Simulation summary

formula & symmetry & system & method & remark & E$_{step}$ per period along the step [meV] & step line energy [meV/Å] \\
\hline
Co & #225 & [011] step on the (100) surface, unreconstructed, one layer high, from the vicinal (11 -1 1) surface with terraces 13.5 Å wide & r2SCAN+rVV10 on rescaled PBEsol geometries & this method missed its lab check & 360 & 145.1 \\